First-principles data

Ta8W in I4/mmm, (100) surface, 4.9 Å film; r²SCAN; surface energy γ 2.74 J/m2
CaLaCuSSe2 in Cmcm, orthorhombic, neutral V_La, 36-atom supercell; r²SCAN; theoretical largest eigenvalue gap in the neighborhood of the Fermi level 1.425 eV; theoretical gap between the highest occupied and lowest unoccupied levels 0.000 eV
Nb3V8Ru in R3m, rhombohedral, Ta_Nb (next to 3 Nb, 1 Ru and 12 V), 11.1% Ta doping; r²SCAN+SOC; average DOS within approximately ±0.4 eV of the Fermi level 0.791 states/eV per atom
RbTiSe2, (001)-cut slab, ~8 Å thick, indexed on the ordered crystal's axes, outermost Se replaced by Te; SCAN+rVV10; electron affinity χ 4.28 eV
Hf2TaNbC4 in R-3m, rhombohedral, neutral V_Nb, 32-atom supercell; PBEsol; average DOS within approximately ±0.4 eV of the Fermi level 0.272 states/eV per atom
Sr2ScPt4Zn3 in P-4m2, tetragonal, neutral Zn_Sc, 40-atom supercell, referenced to the pure elements; HSE06 (remark: doubtful: it includes the strain energy of another functional's geometry); ΔEf 0.82 eV
HPbOI (010) surface in Pnma, orthorhombic, film thickness 8.3 Å; HSE06; ionization energy 5.82 eV
La2Ir4CuAs3 in P-4m2, tetragonal, neutral As_Ir (site 2 of 3), 40-atom supercell; HSE06; average DOS within approximately ±0.4 eV of the Fermi level 0.287 states/eV per atom
AgInSn (110) surface in F-43m, cubic, film thickness 4.7 Å; r²SCAN; surface energy γ 0.56 J/m2
AlIn4GaP4As2 in Cm, monoclinic; MVS; reciprocal of the direction-averaged inverse hole effective mass 0.263 m0
Ca2SnTe3 in Immm, orthorhombic; r²SCAN; me* 0.13 m0
FrMnBr3 in P63/mmc, hexagonal; PBEsol (remark: not the ground state); polycrystalline P-wave velocity 2.129 km s⁻¹; polycrystalline shear wave velocity 1.137 km s⁻¹; θD from elastic constants 118.8 K